{"compound": "chlorine-assisted abstraction N2H4* + Cl* → NH2NH* + HCl* on Mo(110) precovered with 5.3 Cl per nm²", "system": "simulation cell of 1.12 nm² in the surface plane", "method": "harmonic transition-state theory on RPBE//rev-vdW-DF2", "remark": "the layer rearranges into a higher form than its reference, and a lower one may exist", "lg(kf/s⁻¹) at 200 °C, site-normalised, unit coverages": 5.1, "lg(kf/s⁻¹) at 300 °C, site-normalised, unit coverages": 6.7, "lg(kf/s⁻¹) at 400 °C, site-normalised, unit coverages": 7.7}
{"compound": "C–O bond cleavage in chemisorbed CO, leaving C and O adatoms on Ru(0001)", "method": "harmonic transition-state theory on optB88-vdW//rev-vdW-DF2", "remark": "the same calculation in rev-vdW-DF2 missed its lab check on barriers", "log10(k1/s⁻¹), forward step, T = 200 °C": -9.7, "log10(k1/s⁻¹), forward step, T = 300 °C": -5.9, "log10(k1/s⁻¹), forward step, T = 400 °C": -3.2, "log10 kb (s⁻¹ per site, unit coverages) at 300 °C": -6.3, "log10 of the reactive uptake coefficient per gas-surface collision at T = 300 °C": -4.6}